| compound | space group | case | method | average fractional linewidth Γ/ω at T = 300 K from the phonon BTE with PBEsol force constants [%] | relative contribution of phonon coherences to the lattice thermal conductivity at 300 K (BTE, PBEsol) [%] |
|---|---|---|---|---|---|
| MgPdTe | F-43m | temperature: 300 | Boltzmann equation in PBEsol | 1.75 | 1.47 |
| GaGe$_2$Sb | I$\bar{4}$2d | temperature: 300 | Boltzmann equation in PBEsol | 0.73 | 1.34 |
| SnHgCu2SeS3 | Cm, No. 8 | temperature: 300 | Boltzmann equation in PBEsol | 3.13 | 3.86 |
| ZnMnGa$_4$Se$_8$ | P$\bar{4}$ | temperature: 300 | Boltzmann equation in PBEsol | 1.00 | 2.00 |